Crystal, Symmetry, Method, Remark, Result, experiment
Sr2Ca3Sb4, P21/c, r²SCAN+rVV10, -, ω_max 220 cm⁻¹; frequency of the uppermost LO branch as q → 0 220 cm⁻¹; first moment of the normalized phonon density of states 118 cm⁻¹; first-moment Debye temperature 226 K; largest phonon band gap 12 cm⁻¹; E_ZPE 21.9 meV per atom, -
lanthanum nickel oxide (La2NiO4), "P42/ncm, #138", r²SCAN+U, -, ω_max 687 cm⁻¹; first moment of the normalized phonon density of states 273 cm⁻¹; first-moment Debye temperature 523 K; largest phonon band gap 0 cm⁻¹; E_ZPE 50.7 meV per atom; heat capacity per unit mass at constant volume and 298 K 0.368 kJ/(kg K), -
barium zinc fluoride (BaZnF5), "Immm, #71", r2SCAN, "has imaginary modes; may be too low, without LO-TO splitting", ω_max 573 cm⁻¹, -
β-SrAl2O4, "P63, #173", r2SCAN, -, ω_max 934 cm⁻¹; frequency of the uppermost LO branch as q → 0 934 cm⁻¹; first moment of the normalized phonon density of states 425 cm⁻¹; first-moment Debye temperature 815 K; largest phonon band gap 24 cm⁻¹; E_ZPE 79.0 meV per atom, -
chromium germanide (Cr5Ge3), "I4/mcm, #140", r2SCAN, -, ω_max 279 cm⁻¹; first moment of the normalized phonon density of states 166 cm⁻¹; first-moment Debye temperature 318 K; largest phonon band gap 0 cm⁻¹; E_ZPE 30.9 meV per atom; heat capacity per unit mass at constant volume and 298 K 0.394 kJ/(kg K), -
Sr2Si5N8, Pmn21, r2SCAN, -, ω_max 1182 cm⁻¹; frequency of the uppermost LO branch as q → 0 1182 cm⁻¹; first moment of the normalized phonon density of states 526 cm⁻¹; first-moment Debye temperature 1009 K; largest phonon band gap 7 cm⁻¹; E_ZPE 97.8 meV per atom, -
Pr2Zr2O7, Fd-3m, r2SCAN, -, ω_max 755 cm⁻¹; first moment of the normalized phonon density of states 317 cm⁻¹; first-moment Debye temperature 609 K; largest phonon band gap 93 cm⁻¹; E_ZPE 59.0 meV per atom; heat capacity per unit mass at constant volume and 298 K 0.382 kJ/(kg K), -
LaBN2, "P-1, #2", r2SCAN, -, ω_max 1276 cm⁻¹; frequency of the uppermost LO branch as q → 0 1276 cm⁻¹; first moment of the normalized phonon density of states 512 cm⁻¹; first-moment Debye temperature 983 K; largest phonon band gap 105 cm⁻¹; E_ZPE 95.3 meV per atom, -
NiMn2Ti3(PO4)6, R3, r²SCAN+U, -, ω_max 1286 cm⁻¹; frequency of the uppermost LO branch as q → 0 1285 cm⁻¹; first moment of the normalized phonon density of states 488 cm⁻¹; first-moment Debye temperature 937 K; largest phonon band gap 208 cm⁻¹; E_ZPE 90.8 meV per atom, -
Fe3O2(PO4)2, "P21/c, #14", r²SCAN+U, -, ω_max 1229 cm⁻¹; frequency of the uppermost LO branch as q → 0 1221 cm⁻¹; first moment of the normalized phonon density of states 460 cm⁻¹; first-moment Debye temperature 883 K; largest phonon band gap 191 cm⁻¹; E_ZPE 85.6 meV per atom, -
magnesium cadmium oxide (MgCd3O4), "Cmmm, #65", r2SCAN, -, ω_max 533 cm⁻¹; frequency of the uppermost LO branch as q → 0 533 cm⁻¹; first moment of the normalized phonon density of states 255 cm⁻¹; first-moment Debye temperature 490 K; largest phonon band gap 0 cm⁻¹; E_ZPE 47.5 meV per atom, -
magnesium chromium fluoride (MgCrF6), "R-3, #148", r²SCAN+U, -, ω_max 724 cm⁻¹; frequency of the uppermost LO branch as q → 0 724 cm⁻¹; first moment of the normalized phonon density of states 326 cm⁻¹; first-moment Debye temperature 625 K; largest phonon band gap 22 cm⁻¹; E_ZPE 60.6 meV per atom, -
ErZnAsO, "P4/nmm, #129", r2SCAN, -, ω_max 596 cm⁻¹; frequency of the uppermost LO branch as q → 0 556 cm⁻¹; first moment of the normalized phonon density of states 213 cm⁻¹; first-moment Debye temperature 409 K; largest phonon band gap 87 cm⁻¹; E_ZPE 39.6 meV per atom, -
Cu2SnSeS2, Cmc21, r2SCAN, "may be too low, without LO-TO splitting", ω_max 354 cm⁻¹, -
MnPS3, "C2/m, #12", r²SCAN+rVV10, -, ω_max 606 cm⁻¹; frequency of the uppermost LO branch as q → 0 599 cm⁻¹; first moment of the normalized phonon density of states 259 cm⁻¹; first-moment Debye temperature 497 K; largest phonon band gap 112 cm⁻¹; E_ZPE 48.2 meV per atom, -
orthorhombic Ni4Nb2O9, "Pbcn, #60", r²SCAN+U, -, ω_max 865 cm⁻¹; frequency of the uppermost LO branch as q → 0 865 cm⁻¹; first moment of the normalized phonon density of states 360 cm⁻¹; first-moment Debye temperature 691 K; largest phonon band gap 19 cm⁻¹; E_ZPE 67.0 meV per atom, -
rubidium copper tantalum sulfide (Rb2CuTaS4), "Fddd, #70", r²SCAN+rVV10, -, ω_max 439 cm⁻¹; first moment of the normalized phonon density of states 173 cm⁻¹; first-moment Debye temperature 333 K; largest phonon band gap 142 cm⁻¹; E_ZPE 32.3 meV per atom; heat capacity per unit mass at constant volume and 298 K 0.338 kJ/(kg K), -
KCN7, "P21/c, #14", r2SCAN, -, ω_max 2276 cm⁻¹; frequency of the uppermost LO branch as q → 0 2276 cm⁻¹; first moment of the normalized phonon density of states 642 cm⁻¹; first-moment Debye temperature 1232 K; largest phonon band gap 720 cm⁻¹; E_ZPE 119.4 meV per atom, -
SrCa2BN3, P4/mmm, r2SCAN, -, ω_max 1759 cm⁻¹; frequency of the uppermost LO branch as q → 0 1758 cm⁻¹, -
Ba7Cr(BO3)6, "P-1, #2", r²SCAN+U, -, ω_max 1342 cm⁻¹; frequency of the uppermost LO branch as q → 0 1341 cm⁻¹; first moment of the normalized phonon density of states 445 cm⁻¹; first-moment Debye temperature 855 K; largest phonon band gap 173 cm⁻¹; E_ZPE 82.8 meV per atom, -
ZnMnP2O7, "P21/c, #14", r²SCAN+U, -, ω_max 1234 cm⁻¹; frequency of the uppermost LO branch as q → 0 1233 cm⁻¹; first moment of the normalized phonon density of states 480 cm⁻¹; first-moment Debye temperature 921 K; largest phonon band gap 197 cm⁻¹; E_ZPE 89.3 meV per atom, -
strontium manganese oxide (Sr7Mn4O15), "P21/c, #14", r²SCAN+U, -, ω_max 818 cm⁻¹; first moment of the normalized phonon density of states 325 cm⁻¹; first-moment Debye temperature 624 K; largest phonon band gap 0 cm⁻¹; E_ZPE 60.5 meV per atom; heat capacity per unit mass at constant volume and 298 K 0.480 kJ/(kg K), -
gallium sulfide (GaS), "P-6m2, #187", r²SCAN+rVV10, -, ω_max 377 cm⁻¹; first moment of the normalized phonon density of states 222 cm⁻¹; first-moment Debye temperature 426 K; largest phonon band gap 65 cm⁻¹; E_ZPE 41.3 meV per atom; heat capacity per unit mass at constant volume and 298 K 0.438 kJ/(kg K), "GaS (hexagonal, P63/mmc): Debye temperature = 215 K"
cesium iron sulfide (CsFe2S3), "Cmcm, #63", r²SCAN+rVV10, -, ω_max 415 cm⁻¹; frequency of the uppermost LO branch as q → 0 413 cm⁻¹; first moment of the normalized phonon density of states 200 cm⁻¹; first-moment Debye temperature 383 K; largest phonon band gap 75 cm⁻¹; E_ZPE 37.2 meV per atom, -